PBEsol on r2SCAN geometries gives a single Mo interstitial in borosilicate glass containing four B per 15 Si atoms (average of the lowest-energy sites of the cells) (remark: not checked against measurements; the glass is a bond-switching model) a double donor level (+/2+) above Ev of 1.91 eV and a donor level (0/+) above Ev of 3.11 eV.
r2SCAN+rVV10 predicts that the reaction Ru(tmm)(CO)3 → Ru(tmm)(CO)2* + CO (Ru(tmm)(CO)3 = tricarbonyl(trimethylenemethane)ruthenium) at a full inhibitor layer of (dimethylamino)dimethyl(3,3,3-trifluoropropyl)silane (bound by SiMe2(C2H4CF3)(NMe2) + H* → SiC5H10F3* + C2H7N; 0.7 per nm²) on SiOCH model surface of methylated a-SiO2 (2.8 Si-CH3/nm², 1.4 OH/nm²) (1.45 nm² of surface per supercell) (remark: one patch of a glass that a learned potential made; the slab may have a lower form) has a r‡(Ru–O) for the reacting atoms of 2.94 Å and a r‡(Ru–C) for the reacting atoms of 3.10 Å.
r²SCAN predicts that Cu at the coincidence interface of Al(111) with Al2-terminated α-Al2O3(0001) (solute replacing the most open Al atom, one per 0.83 nm², 3:1 surface-cell coincidence, 30° rotation, strain on Al2O3 2.8% and 2.8%) (remark: not checked against measurements; an idealized interface, with no sites tried inside the Al2O3; the interface's composition is only metastable) has a segregation energy relative to a substitutional site in bulk Al (negative = favorable segregation) of -0.09 eV.
LAK on r2SCAN geometries predicts that an In atom (neighbours O at 2.11, 2.14, 2.18, 2.22, 2.23 and 2.30 Å; nearest metal Zn at 3.13 Å; 2.89 Å from the defect) at interstitial H (charge +1; as a hydroxyl; nearest metals Ga at 2.3 Å, Zn at 2.5 Å, In at 2.6 Å, In at 2.9 Å and Ga at 2.9 Å) in amorphous In-Ga-Zn-O (In:Ga:Zn = 1:3:6) (remark: such values missed their lab check, which had only other elements; a learned potential made the glass) has a ¹¹⁵In quadrupole coupling C_Q (eQV_zz/h) of -185 MHz and an electric field gradient asymmetry parameter of 0.36.
r2SCAN with semicore states gives an O atom (bonded to 3 In at 2.02 to 2.12 Å) in InGaZnO4 (amorphous, low density, 4.75 g/cm³) (quenched sample no. 3, free of defects) (remark: such values missed their lab check; a learned potential made the glass) a ¹⁷O NMR quadrupolar coupling parameter C_Q of 3.73 MHz.
HISS gives the H interstitial near the interfaces of a ZrO2/SiO2/Si(001) gate stack (1.7 Å into the amorphous SiO2 from interface 1, the upper (001) face of Si against SiO2, bonded to 1 O at charge +1, bonded to 1 Si at charge -1, Fermi level at the VBM of Si, against H2 molecules) (remark: one site in one model; probably a metastable form; not checked against measurements) a formation energy, charge state +1 of 0.53 eV and a formation energy, charge state 0 of 2.40 eV.
transition-state theory on ωB97M(2)//PBE0-D3(BJ) gives the gas-phase reaction BH2(OiPr) → BH2(OH) + propene (remark: not checked against measurements) a base-10 logarithm of the high-pressure limiting rate constant (in s⁻¹) at 200 °C of -14.4, a base-10 logarithm of the high-pressure limiting rate constant (in s⁻¹) at 300 °C of -9.4 and a base-10 logarithm of the high-pressure limiting rate constant (in s⁻¹) at 400 °C of -5.8.
scalar-relativistic Hartree-Fock predicts that an isolated pair of neutral Sb and Lu atoms (lowest electronic state found, classical scattering by the repulsive part of the potential, by centre-of-mass energy) (remark: not checked against measurements) has a momentum-transport cross section for collisions at 100 eV of 5.72 Å², a momentum-transport cross section for collisions at 300 eV of 3.61 Å², a momentum-transport cross section for collisions at 1000 eV of 2.04 Å² and a momentum-transport cross section for collisions at 3000 eV of 1.15 Å².